{"formula": "amorphous InGaZnO4 (a-InGaZnO4)", "case": "Ga atom (bonded to 4 O; 3.87 Å from the defect) at interstitial H (charge -1; as H on metal; nearest metals Zn at 1.7 Å, In at 1.9 Å, Zn at 2.7 Å, In at 2.9 Å and Ga at 3.3 Å)", "xc": "r2SCAN meta-GGA", "remark": "not checked against measurements; a learned potential made the glass; usually not the lowest form at this charge; includes a lasting rearrangement of the glass; without the cell's charged background, about 0.2 eV higher per unit of positive charge; with the core hole its sign may differ", "initial-state Ga 1s core-level binding energy shift relative to the Ga average in the defect-free film [eV]": -0.32, "initial-state Ga 1s core-level shift (CLS) from the same atom's binding energy in the pristine structure [eV]": -0.06}
{"formula": "amorphous Ga2O3 (a-Ga2O3)", "case": "Ga atom (with a share of the trapped electrons; neighbours O at 1.94, 1.96, 2.00 and 2.28 Å; nearest metal Ga at 2.54 Å; 1.53 Å from the defect) at an O vacancy (charge 0; the missing O was bonded to 3 Ga; nearest metals Ga at 1.5 Å, Ga at 1.7 Å, Ga at 2.0 Å, Ga at 2.8 Å and Ga at 3.1 Å)", "xc": "r2SCAN meta-GGA", "remark": "not checked against measurements; a learned potential made the glass; with the core hole its sign may differ", "initial-state Ga 1s core-level binding energy shift relative to the Ga average in the defect-free film [eV]": 0.20, "initial-state Ga 1s core-level shift (CLS) from the same atom's binding energy in the pristine structure [eV]": 0.20}
{"formula": "amorphous Ga-Zn oxide (Ga:Zn = 5:1)", "case": "Ga atom (bonded to 4 O; 3.70 Å from the defect) at an O vacancy holding one H (charge -1; as H on metal; the missing O was bonded to 3 Ga; nearest metals Ga at 1.5 Å, Ga at 1.7 Å, Ga at 1.9 Å, Ga at 3.3 Å and Ga at 3.5 Å)", "xc": "r2SCAN meta-GGA", "remark": "not checked against measurements; a learned potential made the glass; metals trap two of the electrons, and in HSE06 such forms are almost never as stable as charge +1; without the cell's charged background, about 0.2 eV higher per unit of positive charge; with the core hole its sign may differ", "initial-state Ga 1s core-level binding energy shift relative to the Ga average in the defect-free film [eV]": 0.21, "initial-state Ga 1s core-level shift (CLS) from the same atom's binding energy in the pristine structure [eV]": -0.06}
{"formula": "amorphous oxide of Ga and Zn in the atomic ratio 1:1", "case": "Ga atom (bonded to 5 O; 3.24 Å from the defect) at interstitial H (charge -1; as a hydroxyl; nearest metals Ga at 2.4 Å, Zn at 2.4 Å, Zn at 2.7 Å, Zn at 3.1 Å and Zn at 3.2 Å)", "xc": "r2SCAN meta-GGA", "remark": "not checked against measurements; a learned potential made the glass; metals trap two of the electrons, and in HSE06 such forms are almost never as stable as charge +1; includes a lasting rearrangement of the glass; without the cell's charged background, about 0.2 eV higher per unit of positive charge; with the core hole its sign may differ", "initial-state Ga 1s core-level binding energy shift relative to the Ga average in the defect-free film [eV]": -0.07, "initial-state Ga 1s core-level shift (CLS) from the same atom's binding energy in the pristine structure [eV]": -0.21}
{"formula": "amorphous oxide of In and Ga in the atomic ratio 3:1", "case": "Ga atom (bonded to 4 O; 3.31 Å from the defect) at interstitial H (charge +1; as a hydroxyl; nearest metals In at 2.8 Å, Ga at 2.9 Å, In at 2.9 Å, In at 3.1 Å and In at 3.1 Å)", "xc": "r2SCAN meta-GGA", "remark": "not checked against measurements; a learned potential made the glass; includes a lasting rearrangement of the glass; without the cell's charged background, about 0.2 eV higher per unit of positive charge; with the core hole its sign may differ", "initial-state Ga 1s core-level binding energy shift relative to the Ga average in the defect-free film [eV]": -0.28, "initial-state Ga 1s core-level shift (CLS) from the same atom's binding energy in the pristine structure [eV]": -0.07}
{"formula": "amorphous InGaZnO_x (In/Ga/Zn molar ratio 1/4/1)", "case": "Ga atom (with a share of the trapped electrons; neighbours O at 1.85, 1.85 and 1.97 Å; nearest metal Ga at 2.51 Å; 1.62 Å from the defect) at an O vacancy (charge 0; the missing O was bonded to 3 Ga; nearest metals Ga at 1.4 Å, Ga at 1.6 Å, Ga at 2.1 Å, Ga at 2.8 Å and Ga at 3.4 Å)", "xc": "r2SCAN meta-GGA", "remark": "not checked against measurements; a learned potential made the glass; with the core hole its sign may differ", "initial-state Ga 1s core-level binding energy shift relative to the Ga average in the defect-free film [eV]": -0.48, "initial-state Ga 1s core-level shift (CLS) from the same atom's binding energy in the pristine structure [eV]": -0.20}
{"formula": "amorphous InGaZnO_x (In/Ga/Zn molar ratio 1/2/1)", "case": "Ga atom (bonded to 5 O; to 4 O without the defect; 3.62 Å from the defect) at an O vacancy (charge +2; the missing O was bonded to 3 Ga; nearest metals Ga at 2.5 Å, Ga at 2.6 Å, Ga at 2.8 Å, Zn at 3.5 Å and Ga at 3.6 Å)", "xc": "r2SCAN meta-GGA", "remark": "not checked against measurements; a learned potential made the glass; includes a lasting rearrangement of the glass; without the cell's charged background, about 0.2 eV higher per unit of positive charge; with the core hole its sign may differ", "initial-state Ga 1s core-level binding energy shift relative to the Ga average in the defect-free film [eV]": 0.03, "initial-state Ga 1s core-level shift (CLS) from the same atom's binding energy in the pristine structure [eV]": -0.13}
{"formula": "amorphous oxide of In and Ga in the atomic ratio 1:2", "case": "Ga atom (bonded to 4 O; 3.26 Å from the defect) at interstitial H (charge -1; as H on metal; nearest metals In at 1.9 Å, In at 1.9 Å, Ga at 2.7 Å, Ga at 2.8 Å and Ga at 3.3 Å)", "xc": "r2SCAN meta-GGA", "remark": "not checked against measurements; a learned potential made the glass; usually not the lowest form at this charge; without the cell's charged background, about 0.2 eV higher per unit of positive charge; with the core hole its sign may differ", "initial-state Ga 1s core-level binding energy shift relative to the Ga average in the defect-free film [eV]": 0.27, "initial-state Ga 1s core-level shift (CLS) from the same atom's binding energy in the pristine structure [eV]": -0.10}
{"formula": "amorphous In-Ga-Zn oxide (In:Ga:Zn = 2:1:1)", "case": "Ga atom (bonded to 4 O; to 5 O without the defect; 3.55 Å from the defect) at an O vacancy holding two H (charge +2; as one H on metal and a hydroxyl; the missing O was bonded to 2 Ga and 1 Zn; nearest metals Ga at 1.8 Å, Ga at 1.9 Å, Zn at 2.1 Å, Ga at 2.5 Å and Ga at 3.7 Å)", "xc": "r2SCAN meta-GGA", "remark": "not checked against measurements; a learned potential made the glass; without the cell's charged background, about 0.2 eV higher per unit of positive charge; with the core hole its sign may differ", "initial-state Ga 1s core-level binding energy shift relative to the Ga average in the defect-free film [eV]": -0.27, "initial-state Ga 1s core-level shift (CLS) from the same atom's binding energy in the pristine structure [eV]": 0.19}
{"formula": "amorphous InGaZnO_x (In/Ga/Zn molar ratio 2/3/1)", "case": "Ga atom (bonded to 4 O; 3.00 Å from the defect) at an O vacancy holding two H (charge 0; as two H on metals; the missing O was bonded to 1 In and 2 Ga; nearest metals Ga at 1.8 Å, In at 2.1 Å, Ga at 2.5 Å, Zn at 3.3 Å and Ga at 3.4 Å)", "xc": "r2SCAN meta-GGA", "remark": "not checked against measurements; a learned potential made the glass; with the core hole its sign may differ", "initial-state Ga 1s core-level binding energy shift relative to the Ga average in the defect-free film [eV]": 0.07, "initial-state Ga 1s core-level shift (CLS) from the same atom's binding energy in the pristine structure [eV]": 0.16}